Calculated properties

single Co adatom on Mo(110) with 0.25 ML Pt substituted into the top layer / PBEsol (remark: not checked against measurements; functionals disagree on its spin; the added element's arrangement is assumed) / hopping diffusion barrier in the easiest direction 0.816 eV / barrier for exchange with a surface atom 0.892 eV
hydrogenated amorphous silicon carbide (SiC:H) with 42% H (modelled as Si40C44H60), reaction Si-C + H2S → Si-SH + H-C of one molecule with one Si-C bond, at the bond with the lowest transition state found / PBE0-D3(BJ) on r2SCAN+rVV10 geometries (remark: barely checked against measurements; the glass is a bond-switching model; probably about 0.2 eV too low, to judge by coupled cluster on molecules) / activation barrier (from the molecule's lowest state beside the bond) 1.07 eV
rearranged form of amorphous Si3N4 with F and NH, after adsorbing 0.9 HF per nm², removal of one surface atom as SiF4(g), 1.16 nm² cell / rev-vdW-DF2//r2SCAN+rVV10 (remark: not checked against measurements; a rebuilt layer, which a real surface needn't reach; an upper bound; one patch of a glass that a learned potential made) / removal energy (at the easiest site found, with any ligands taken from the surface) 6.33 eV
a-InZnO (In:Zn = 1:2), O atom (bonded to 2 In and 2 Zn; to 3 In and 1 Zn without the defect; 2.52 Å from the defect) at interstitial H (charge +1; as a hydroxyl; nearest metals Zn at 2.3 Å, Zn at 2.4 Å, In at 2.5 Å, Zn at 2.5 Å and Zn at 2.6 Å) / r²SCAN (remark: such values missed their lab check; a learned potential made the glass) / quadrupole coupling C_Q of ¹⁷O -1.08 MHz / field-gradient asymmetry η 0.67
diamond cubic Si, substitutional boron atom adjacent to a substitutional gold atom (B_{Si}–Au_{Si}), energetically preferred configuration in each charge state / DD-r2SCAN / relaxation volume (charge +1, Fermi level at the valence band top) -14.6 Å³ / relaxation volume (charge +1, Fermi level at the conduction band bottom) -17.3 Å³ / slope of the formation energy with tensile biaxial strain in the (001) plane (charge +1, Fermi level at the valence band top) 114 meV/% / slope of the formation energy with tensile strain under uniaxial stress along [110] (charge +1, Fermi level at the valence band top, minimum over orientations) 19 meV/% / slope of the formation energy with tensile strain under uniaxial stress along [110] (charge +1, Fermi level at the valence band top, maximum over orientations) 88 meV/%
an O vacancy near the interface of Al2O3 on Si(001), 0.5 Å into the amorphous Al2O3 from interface 2, the lower (001) face of Si against Al2O3, at a site bonded to 1 Al + 1 Si, Fermi level at the VBM of Si, against O2 molecules / HSE06 (remark: one site in one model; not checked against measurements) / formation energy (charge 0) 4.81 eV
interstitial O near the SiO₂/4H-SiC interfaces on both polar faces, SiO₂/4H-SiC(000-1) C-face interface 2, 3.9 Å into the amorphous SiO₂, neighbours 2 Si at q = 0 and 2 Si at q = -2 / r²SCAN (remark: one site in one model; one charge is only metastable; its rebonding leaves an atom further out short of a bond; the defect moves or rebonds away from this site; the same calculation in HSE06 missed its lab check) / transition level above valence band of 4H-SiC (0/-1) -0.03 eV
gaseous Ga(NEt2)3, name: tris(diethylamido)gallium / binary-encounter-Bethe (BEB) theory on G0W0 levels//ωB97X-D3(BJ) (remark: not checked against measurements) / electron energy at the peak of the ionization cross section 74 eV
substitutional N on an O site with added F near the amorphous HfO₂/amorphous In₂O₃ interface, 2.3 Å into the a-In₂O₃ from interface 1 / r²SCAN (remark: one site in one model; includes a wider rearrangement of the stack; an unsure charge correction; its depth differs with its charge; not checked against measurements) / binding energy (positive if bound) relative to a free F atom (Fermi level at the VBM of amorphous In2O3) 4.33 eV
clean cation-polar (A) GaAs(111)-2×2 surface, reaction CCl4(g) → CCl3* + Cl* (dissociative adsorption; CCl3 goes to the As atom and Cl to the Ga atom) at two bonded surface atoms (bare Ga and bare As), surface cell area 1.66 nm² / HSE06-D3(BJ)//r2SCAN+rVV10 (remark: r2SCAN+rVV10 missed its lab check on barriers) / activation barrier (from the adsorbed state) 0.67 eV / transition-state energy (relative to the separated reactants) 0.15 eV / reverse barrier 1.01 eV / overall barrier (largest rise from any state to a later one) 0.67 eV
reaction Ta(NH3)(Cp)* → Ta(NH3)* + (Cp)* on N-terminated ε-TaN(10-11) / harmonic transition-state theory on rev-vdW-DF2 (remark: this method missed its lab check on barriers; the barrier may be far too high, as the path may not begin at the reactant's lowest pose; DFT didn't follow the whole path) / log10 of the forward rate constant in s⁻¹ (200 °C) -0.7 / log10 of the forward rate constant in s⁻¹ (300 °C) 2.1 / log10 of the forward rate constant in s⁻¹ (400 °C) 4.1 / log10 of the backward rate constant in s⁻¹ (300 °C, per site at unit coverages) 7.2
RhSi (Pnma), Irᵢ diffusion, cell setting with b < a < c / optB86b-vdW on r2SCAN geometries (remark: not checked against measurements) / migration barrier (along [010]) 1.30 eV / migration barrier (in all three dimensions) 2.24 eV / solution energy at the highest saddle (against bulk Ir) 4.07 eV / energy of the true interstitial above the lowest form, where it takes a host atom's site 0.27 eV / migration barrier as a true interstitial, never resting on a host atom's site 1.84 eV
an O vacancy with added 2 H near the interface of HfO2 on Si(001), 6.5 Å into the amorphous HfO2 from interface 1, the upper (001) face of Si against HfO2 / HSE06 (remark: one site in one model; a lower structure may be missing; not checked against measurements) / binding energy (positive if bound) relative to 2 free H atoms (charge +2 before and after) 5.48 eV / binding energy (positive if bound) relative to 2 free H atoms (Fermi level at the VBM of Si) 5.48 eV / binding energy (positive if bound) relative to 2 free H atoms (Fermi level at mid-gap of Si) 5.48 eV
4H-SiC (P63mc), B on C's site next to P on Si's site, 4H polytype, charge 0, C3v symmetry, atom: the defect's B, with 1 P and 3 Si as neighbours / HSE06 at r2SCAN's lattice / single-atom (Einstein) wavenumber (stiffest axis, with all other atoms held) 825 cm-1
amorphous indium gallium zinc oxide with an atomic ratio of In:Ga:Zn = 5:1:6, Zn atom (with a share of the trapped electrons; neighbours O at 1.99, 2.06 and 2.17 Å; nearest metal Zn at 2.43 Å; 1.6 Å from the defect) at an O vacancy with one H 2.4 Å away (charge -1; as H on metal; the missing O was bonded to 1 In and 2 Zn; the metals nearest to the vacant site are Zn at 1.5 Å, Zn at 1.6 Å, In at 2.4 Å, Zn at 2.8 Å and Zn at 2.9 Å) / HSE06 on r2SCAN geometries (remark: such values missed their lab check; a learned potential made the glass; it may ionize in a larger cell; metals trap two of the electrons, and in HSE06 such forms are almost never as stable as charge +1) / quadrupole coupling C_Q of ⁶⁷Zn -24.3 MHz / field-gradient asymmetry η 0.55
Ge(111), with one H on each top Ge atom, etch step (*Ge)GeI3 → *GeI + GeI2(g) (GeI2 leaving; once the site has reacted with 2 HI), 1.25 nm² cell / RPBE//r2SCAN+rVV10 (remark: not checked against measurements) / reaction energy (to the adsorbed products, before desorption) -0.07 eV
WF₆/Ru(10-10), clean surface, molecular adsorption, coverage 1.09 nm⁻² / vdW-DF2 / shortest bond from adsorbate W to surface Ru 2.81 Å
amorphous indium gallium zinc oxide with an atomic ratio of In:Ga:Zn = 2:3:1, hydroxyl's O at interstitial H (charge -1; with two electrons trapped on metals) / LAK ΔSCF on r2SCAN geometries (remark: a learned potential made the glass; without the cell's charged background, about 0.2 eV higher per unit of positive charge; some sites may ionize in a larger cell; some sites aren't minima in HSE06; some sites include a lasting rearrangement of the glass; most sites are probably less stable than at charge +1) / core-level O 1s binding-energy shift (relative to its element's mean in the defect-free film, mean over the 3 sites where it's bonded to 3 In) 0.97 eV / core-level O 1s binding-energy shift (relative to its element's mean in the defect-free film, mean over the 7 sites where it's bonded to 1 In and 1 Ga) 0.75 eV / core-level O 1s binding-energy shift (relative to its element's mean in the defect-free film, mean over the 3 sites where it's bonded to 1 In and 1 Zn) 0.72 eV
a-InGaO (In:Ga = 2:1), Ga atom (neighbours O at 1.80, 1.80, 1.86 and 1.88 Å; nearest metal In at 2.91 Å; 2.94 Å from the defect) at an O vacancy (charge +2; the missing O was bonded to 1 In and 2 Ga; nearest metals Ga at 2.6 Å, In at 2.7 Å, In at 2.9 Å, Ga at 2.9 Å and Ga at 3.5 Å) / r2SCAN ΔSCF (remark: not checked against measurements; a learned potential made the glass; includes a lasting rearrangement of the glass; without the cell's charged background, about 0.2 eV higher per unit of positive charge) / core-level Ga 2p binding-energy shift (relative to its element's mean in the defect-free film) -0.19 eV
tetragonal F₂Mg, gold interstitial (Auᵢ), atoms exchanged with reservoirs of the pure elements / rev-vdW-DF2 with HSE06 band edges (remark: a lower state may be missing; not checked against measurements) / formation energy with Fermi level in mid gap 6.22 eV / most stable charge with Fermi level in mid gap 1 e
missing oxygen atom with 2 added hydrogen atoms near the GaN(0001)/Al₂O₃ interface, 0.8 Å deep in a-Al₂O₃ on Ga-face GaN (0001), interface 1 / HSE06 (remark: one site in one model; this method missed its lab check) / isotropic H-1 hyperfine coupling of the atom with the most spin (charge state +1) 565.1 MHz
CdMg₃Te₄ (P-43m), platinum-on-magnesium substitution (Pt_{Mg}), ordered compound, μi set to the pure elements / HSE06 (remark: a hybrid suits this metal reservoir poorly; not checked against measurements) / formation energy with Fermi level in mid gap 3.05 eV / most stable charge with Fermi level in mid gap 0.00 e / formation energy with Fermi level at valence band top (charge +1) 2.50 eV / formation energy with Fermi level at valence band top (charge 0) 3.05 eV / formation energy with Fermi level at valence band top (charge -1) 4.59 eV / formation energy with Fermi level at valence band top (charge -2) 7.12 eV
a-InZnO (In:Zn = 2:1), In atom (neighbours O at 2.13, 2.17, 2.17 and 2.18 Å; nearest metal Zn at 3.10 Å; 2.05 Å from the defect) with the most spin in its sphere at an O vacancy holding one H (charge 0; as H on metal; the missing O was bonded to 2 In and 1 Zn; nearest metals In at 2.1 Å, In at 2.2 Å, Zn at 2.8 Å, In at 3.5 Å and Zn at 3.7 Å) / r²SCAN (remark: not checked against measurements; a learned potential made the glass; it may ionize in a larger cell; this method's Ga and In couplings were 30 to 70% too small in two measured radicals; the isotropic part lacks core polarization; this form is never the stable one in HSE06) / isotropic ¹¹⁵In hyperfine coupling 4839 MHz / principal ¹¹⁵In hyperfine value (smallest in size) 4752 MHz / principal ¹¹⁵In hyperfine value (middle in size) 4756 MHz / principal ¹¹⁵In hyperfine value (largest in size) 5008 MHz
aqueous deprotonation with ligand loss [La(C₆H₄O₂)(H₂O)₆]⁺ → [La(C₆H₄O₂)(OH)(H₂O)₄] + H₂O + H⁺, ligand, in any protonation state: catecholate / ωB97M-V/SMD//B3LYP-D4 with 12 explicit outer waters (remark: this method missed its lab check; the method's mean absolute error on like measurements is 1.6 log units) / pKa at 25 °C 12.3 / standard Gibbs energy of reaction at 25 °C 70.5 kJ/mol